According to DFT-r2SCAN, CuSc<sub>3</sub>SiS<sub>7</sub> [P6<sub>3</sub>] has a theoretical electronic band gap of 1.88 eV.
At the DFT-r2SCAN level, TaNi<sub>4</sub>PdTe<sub>2</sub> (tantalum nickel palladium telluride) [I4/mmm] shows a theoretical electronic band gap of 0.00 eV.
At the DFT-HSE06 level, Ga(OH)<sub>2</sub>F [P2<sub>1</sub>/c] shows a theoretical electronic band gap of 6.14 eV.
According to DFT-HSE06, Ag15GaRhSn7Se8S16 [P1] has a theoretical electronic band gap of 1.08 eV.
According to DFT-r2SCAN, Mn<sub>3</sub>Ru<sub>6</sub>Sn<sub>2</sub>Sb (manganese ruthenium tin antimonide) [P-3m1] has a theoretical electronic band gap of 0.00 eV.
According to DFT-HSE06, Ba2HgTe2 [P4/nmm] has a theoretical electronic band gap of 1.43 eV.
According to DFT-r2SCAN, HgI2-type zinc(II) chloride has a theoretical electronic band gap of 4.51 eV.
According to DFT-HSE06, Ca<sub>3</sub>Zn<sub>2</sub>As<sub>2</sub>Se<sub>2</sub> [R-3m] has a theoretical electronic band gap of 1.67 eV.